Ni2Si in Pnma was studied in LDA, where its net spin moment equals 0.00 μB per atom.

Hf2FeSi2 in C2/m, No. 12 was studied in r2SCAN, where its net spin moment equals 0.00 μB per atom.